First-principles data

1. surface reaction CCHCH2CHCCHCO_ads → CCHCH2CHCCHC_ads + O_ads on single-crystal Pt(111): harmonic transition-state theory on rev-vdW-DF2 (remark: this method missed its lab check on barriers) log10 of the forward rate constant in s⁻¹ (200 °C) -15.8, log10 of the forward rate constant in s⁻¹ (300 °C) -10.8, log10 of the forward rate constant in s⁻¹ (400 °C) -7.3, log10 of the backward rate constant in s⁻¹ (300 °C, per site at unit coverages) -0.3